When the third intermediate in the aqueous cleavage of the Si-O bond of Si(OH)3-OH by H2PO4⁻ (3 further explicit waters, etchant at 1 mol/L, associative path; at this point: adduct) is calculated with B3LYP-D4/C-PCM, the Si-O distance (bond to the leaving group) is 1.970 Å.

When the second transition state in the aqueous cleavage of the Si-O bond of Si(CH3)2-O in the ring Si(CH3)2O(SiH2O)3 (a cluster model of a low-k organosilicate) by HF2⁻ (3 further explicit waters, etchant at 1 mol/L, associative path; at this point: Si-O breaks and H transfer) is calculated with B3LYP-D4/C-PCM, the Si-O distance (bond to the leaving group) is 2.151 Å and the magnitude of the imaginary frequency is 139 cm-1.

When the first transition state in the aqueous cleavage of the Si-O bond of Si(OH)3-OH by HF2⁻ (2 further explicit waters, etchant at 1 mol/L, associative path; at this point: Si-F forms) is calculated with B3LYP-D4/C-PCM, the Si-O distance (bond to the leaving group) is 1.650 Å, the magnitude of the imaginary frequency is 150 cm-1, the Si-F distance (forming bond) is 2.160 Å and the angle between the forming bond and the bond to the leaving group is 82 degrees.

When the second transition state in the aqueous cleavage of the Si-O bond of Si(OH)F2-OH by F⁻ with NH4⁺ (3 further explicit waters, etchant at 1 mol/L, its parts already together, associative path; at this point: 2 H transfers) is calculated with B3LYP-D4/C-PCM, the Si-O distance (bond to the leaving group) is 1.703 Å and the magnitude of the imaginary frequency is 518 cm-1.

We ran B3LYP-D4/C-PCM on the first activated complex in the rupture of the Si-O bond of the SiO2 model cluster SiF3-OSi(OH)3 by the F⁻ anion in aqueous medium (6 further explicit waters, etchant at 1 mol/L, associative path; at this point: Si-F forms) and found that its Si-O distance (bond to the leaving group) is 1.580 Å, its magnitude of the imaginary frequency is 67 cm-1, its Si-F distance (forming bond) is 2.395 Å and its angle between the forming bond and the bond to the leaving group is 82 degrees.

When the first TS in the aqueous-phase, H3PO4-promoted hydrolysis of the Si-O bond of SiO2 modeled as the cluster Si(OH)3-OSi(OH)2F (3 further explicit waters, etchant at 1 mol/L, associative path; at this point: Si-O forms) is calculated with B3LYP-D4/C-PCM, the Si-O distance (bond to the leaving group) is 1.642 Å, the magnitude of the imaginary frequency is 136 cm-1, the Si-O distance (forming bond) is 2.217 Å and the angle between the forming bond and the bond to the leaving group is 86 degrees.

When the third intermediate in the aqueous cleavage of the Si-O bond of SiF3-OAl(OH)3⁻ (a cluster model of a silicate of Al) by OH⁻ (3 further explicit waters, etchant at 1 mol/L, associative path; at this point: adduct) is calculated with B3LYP-D4/C-PCM (remark: continuum solvation is poor at so high a charge), the Si-O distance (bond to the leaving group) is 1.776 Å.

We ran B3LYP-D4/C-PCM on the first intermediate in the aqueous cleavage of the Si-O bond of SiF3-OH by H2PO4⁻ (3 further explicit waters, etchant at 1 mol/L, associative path; at this point: adduct) and found that its Si-O distance (bond to the leaving group) is 1.660 Å.

When the first transition state in the aqueous cleavage of the Si-O bond of Si(CH3)(OH)2-OSiH3 (a cluster model of a low-k organosilicate) by F⁻ (2 further explicit waters, etchant at 1 mol/L, associative path; at this point: Si-F forms) is calculated with B3LYP-D4/C-PCM, the Si-O distance (bond to the leaving group) is 1.691 Å, the magnitude of the imaginary frequency is 145 cm-1, the Si-F distance (forming bond) is 2.206 Å and the angle between the forming bond and the bond to the leaving group is 174 degrees.

When the second transition state in the aqueous cleavage of the Si-O bond of Si(NH2)(OH)2-OSiH3 (a cluster model of silicon oxynitride) by H3PO4 with H3O⁺ (3 further explicit waters, etchant at 1 mol/L, its parts already together, associative path; at this point: Si-O forms) is calculated with B3LYP-D4/C-PCM, the Si-O distance (bond to the leaving group) is 1.663 Å, the magnitude of the imaginary frequency is 92 cm-1, the Si-O distance (forming bond) is 2.385 Å and the angle between the forming bond and the bond to the leaving group is 169 degrees.

We ran ωB97X-D3(BJ) on the gas-phase conversion of SiBr3OCH3 to SiBr2(OCH3)2 via protonolysis by CH3OH with release of HBr and found that its Si-O distance (new bond in the first product) is 1.61 Å, its Si-O Mayer bond order (new bond in the first product) is 1.31, its Hirshfeld charge on the Si in the first product is 0.43 e, its H-Br distance (new bond in the second product) is 1.42 Å and its H-Br Mayer bond order (new bond in the second product) is 0.99.

When intermediate no. 3 in the hydrolytic cleavage of the Si-O linkage of SiF3-OSi(OH)3, a SiO2 cluster model, in water (6 further explicit waters, in pure water, associative path; at this point: adduct) is calculated with B3LYP-D4/C-PCM, the Si-O distance (bond to the leaving group) is 1.916 Å.

When the third intermediate in the aqueous cleavage of the Si-O bond of Si(NH2)2(OH)-OSiH3 (a cluster model of silicon oxynitride) by H2F3⁻ (3 further explicit waters, etchant at 1 mol/L, associative path; at this point: adduct) is calculated with B3LYP-D4/C-PCM, the Si-O distance (bond to the leaving group) is 1.721 Å.

We ran B3LYP-D4/C-PCM on the SiF3-OSiF3 cluster model of SiO2 at the second transition state of silicon–oxygen bond scission by HF2⁻ in aqueous medium (3 further explicit waters, etchant at 1 mol/L, associative path; at this point: Si-F forms and H transfer) and found that its Si-O distance (bond to the leaving group) is 1.691 Å, its magnitude of the imaginary frequency is 73 cm-1, its Si-F distance (forming bond) is 2.726 Å and its angle between the forming bond and the bond to the leaving group is 72 degrees.

When the fourth intermediate in the aqueous cleavage of the Si-O bond of SiF3-OSiH3 (a cluster model of SiO2) by F⁻ (4 further explicit waters, etchant at 1 mol/L, associative path; at this point: adduct) is calculated with B3LYP-D4/C-PCM, the Si-O distance (bond to the leaving group) is 1.954 Å.

When the first intermediate in the aqueous cleavage of the Si-O bond of Si(NH2)2(OH)-OSiH3 (a cluster model of silicon oxynitride) by two HF (3 further explicit waters, etchant at 1 mol/L, its parts already together, associative path; at this point: adduct) is calculated with B3LYP-D4/C-PCM, the Si-O distance (bond to the leaving group) is 1.668 Å, the Si-F distance (new bond) is 1.718 Å and the angle between the new bond and the bond to the leaving group is 93 degrees.

When the first intermediate of Si-N bond cleavage by H3PO4 in the silicon nitride cluster model Si(NHSiH3)F2-NHSiH3 in water (3 further explicit waters, etchant at 1 mol/L, associative path; at this point: adduct) is calculated with B3LYP-D4/C-PCM, the Si-O distance (new bond) is 1.942 Å and the angle between the new bond and the bond to the leaving group is 87 degrees.

When the first intermediate on the reaction profile for Si-O bond breaking in water with H3PO4 as the etchant (SiO2 represented by the Si(OH)3-OSi(OH)3 cluster) (2 further explicit waters, etchant at 1 mol/L, associative path; at this point: adduct) is calculated with B3LYP-D4/C-PCM, the Si-O distance (bond to the leaving group) is 1.665 Å.

When the product complex of the gas-phase silylation Cu(dmap)2 + Si2H6 → Cu(SiH3)(dmap) + SiH3OCH(CH2N(CH3)2)(CH3) (doublet; dmap: 1-dimethylamino-2-propoxide) is calculated with ωB97X-D3(BJ), the Si-O distance (bond that the reaction forms) is 1.65 Å and the Si-O Mayer bond order (bond that the reaction forms) is 1.05.

We ran B3LYP-D4/C-PCM on the first transition state in the aqueous cleavage of the Si-O bond of Si(CH2Cl)(CH3)2-OSiH3 (a cluster model of a silylated oxide or low-k film) by F⁻ (3 further explicit waters, etchant at 1 mol/L, associative path; at this point: Si-F forms) and found that its Si-O distance (bond to the leaving group) is 1.720 Å, its magnitude of the imaginary frequency is 87 cm-1, its Si-F distance (forming bond) is 2.460 Å and its angle between the forming bond and the bond to the leaving group is 170 degrees.

When the third transition state in the aqueous cleavage of the Si-O bond of SiF3-OHf(OH)3 (a cluster model of a silicate of Hf) by HF2⁻ (3 further explicit waters, etchant at 1 mol/L, associative path; at this point: 2 H transfers) is calculated with B3LYP-D4/C-PCM, the Si-O distance (bond to the leaving group) is 1.742 Å and the magnitude of the imaginary frequency is 633 cm-1.

We ran B3LYP-D4/C-PCM on the second transition state in the aqueous cleavage of the Si-O bond of SiF3-OZr(OH)3 (a cluster model of a silicate of Zr) by acid hydrolysis with H3O⁺ (3 further explicit waters, etchant at 1 mol/L, associative path; at this point: H transfer) and found that its Si-O distance (bond to the leaving group) is 1.659 Å and its magnitude of the imaginary frequency is 236 cm-1.

We ran B3LYP-D4/C-PCM on the third intermediate in the aqueous cleavage of the Si-O bond of Si(OSi(OH)3)F2-OSi(OH)3 (a cluster model of SiO2) by acid hydrolysis with H3O⁺ (3 further explicit waters, etchant at 1 mol/L, associative path; at this point: adduct) and found that its Si-O distance (bond to the leaving group) is 1.974 Å.

When TS2 for H3O⁺-promoted hydrolytic cleavage of the Si–O bond of SiF3–OSi(OH)3, a cluster model of SiO2, in water (1 further explicit water, etchant at 1 mol/L, associative path; at this point: 2 H transfers) is calculated with B3LYP-D4/C-PCM, the Si-O distance (bond to the leaving group) is 1.772 Å and the magnitude of the imaginary frequency is 528 cm-1.

When the second intermediate in the aqueous cleavage of the Si-O bond of SiF3-OSn(OH)3 (a cluster model of a silicate of Sn) by HF (3 further explicit waters, etchant at 1 mol/L, associative path; at this point: adduct) is calculated with B3LYP-D4/C-PCM, the Si-O distance (bond to the leaving group) is 1.698 Å.

When the intermediate of the OH⁻ anion cleaving the Si-O linkage of Si(CH3)F2-OSiH3, an OSG low-k cluster model, in water (3 further explicit waters, etchant at 1 mol/L, associative path; at this point: adduct) is calculated with B3LYP-D4/C-PCM, the Si-O distance (bond to the leaving group) is 1.678 Å.

When the intermediate in the aqueous cleavage of the Si-O bond of Si(OH)3-OH by acid hydrolysis with H3O⁺ (1 further explicit water, etchant at 1 mol/L, associative path; at this point: adduct) is calculated with B3LYP-D4/C-PCM, the Si-O distance (bond to the leaving group) is 1.812 Å.

When the second transition state in the aqueous cleavage of the Si-O bond of Si(OSiH3)2(OH)-OH (a cluster model of SiO2) by F⁻ with NH4⁺ (3 further explicit waters, etchant at 1 mol/L, its parts already together, associative path; at this point: 2 H transfers) is calculated with B3LYP-D4/C-PCM, the Si-O distance (bond to the leaving group) is 1.667 Å and the magnitude of the imaginary frequency is 819 cm-1.

When the first intermediate in the aqueous cleavage of the Si-O bond of Si(OH)3-OSi(OH)2F (a cluster model of SiO2) by HF with H3O⁺ (3 further explicit waters, etchant at 1 mol/L, its parts already together, associative path; at this point: adduct) is calculated with B3LYP-D4/C-PCM, the Si-O distance (bond to the leaving group) is 1.639 Å, the Si-F distance (new bond) is 1.705 Å and the angle between the new bond and the bond to the leaving group is 93 degrees.

We ran B3LYP-D4/C-PCM on the 2nd intermediate in Si-O cleavage with H2F3⁻(aq) as the etching species and the Si(OSiH3)(OH)2-OH cluster standing in for SiO2 (3 further explicit waters, etchant at 1 mol/L, associative path; at this point: adduct) and found that its Si-O distance (bond to the leaving group) is 1.859 Å, its Si-F distance (new bond) is 1.714 Å and its angle between the new bond and the bond to the leaving group is 179 degrees.

We ran B3LYP-D4/C-PCM on the intermediate in the aqueous cleavage of the Si-O bond of Si(OH)3-OSO2OH (a cluster model of SiO2 in sulfuric acid) by H2PO4⁻ (3 further explicit waters, etchant at 1 mol/L, associative path; at this point: adduct) and found that its Si-O distance (bond to the leaving group) is 1.809 Å.

When the first intermediate in the aqueous cleavage of the Si-O bond of Si(NH2)3-OSiH3 (a cluster model of silicon oxynitride) by HF with HCl (3 further explicit waters, etchant at 1 mol/L, its parts already together, associative path; at this point: adduct) is calculated with B3LYP-D4/C-PCM, the Si-O distance (bond to the leaving group) is 1.636 Å, the Si-F distance (new bond) is 1.644 Å and the angle between the new bond and the bond to the leaving group is 115 degrees.